Calculated properties

We ran MACE-MPA-0 (machine-learned potential) on tetragonal URuSn$_5$ (space group P4/mmm) and found that its enthalpy of formation is -0.1 eV per atom.

When trigonal ordered TiPtSe$_{2.5}$Te$_{1.5}$ (space group P3m1) is calculated with rev-vdW-DF2, the enthalpy of formation is -0.7 eV per atom.